Simulation summary

undercoordinated Si atom with three O neighbours near the interface in model 2 of SiO2 on Si(001), 2.6 Å into the amorphous SiO2 from interface 1, total charge 0, reaction: Si• + NH3 → Si-NH2 + H by HISS (remark: one path at one site in one model; the released atom ends up bonded, not free; an end point may not be fully relaxed; a higher saddle may be missing; more than one step, with one saddle converged; not checked against measurements) => apparent activation energy relative to the separated neutral dangling bond and gas-phase NH3 0.99 eV